DFT results

| compound | method | interface energy E_int [J m⁻²] |
|---|---|---|
| PdTe/GaP (001) | DFT (r2SCAN) | 0.56 |
| Sr on AlGaN2(000-1) | DFT (r2SCAN) | 0.37 |
| TaPt3/c-BN (110) | DFT (r2SCAN) | 4.02 |
| Mo5Si3/InAlP2 (110) | DFT (r2SCAN) | 1.47 |
| Cr3Ge/InGaAs2 (001) | DFT (r2SCAN) | 1.65 |
| Er2Pt/β-Ga2O3 (-201) | DFT (r2SCAN) | -4.96 |
| Ho/AlGaN2 (10-10) | DFT (r2SCAN) | -3.33 |
| HfOs/AlP (001) | DFT (r2SCAN) | 1.38 |